DFT results

## monoclinic LiOsO₂F₂ in P2₁/c
HSE results
calculated direct gap Eg^dir: 2.07 eV

## triclinic InI₂Br in P-1
HSE results
calculated direct gap Eg^dir: 2.74 eV
calculated Eg (with SOC): 2.45 eV
calculated SOC-corrected minimum direct gap: 2.60 eV

## monoclinic Li₂PmYS₄ in P2/m
HSE results
remark: 4f levels left out
calculated direct gap Eg^dir: 2.76 eV

## cubic Ag₃PSe₄ in P-43n
HSE results
calculated direct gap Eg^dir: 0.95 eV
calculated Eg (with SOC): 0.90 eV